Calculated properties

With HSE12s, we obtain for SiSeS in P2/m (remark: doubtful: it includes the strain energy of another functional's geometry) an enthalpy of mixing ΔH_mix from the P-3m1 end members SiS2 and SiSe2 of 15.83 meV atom⁻¹.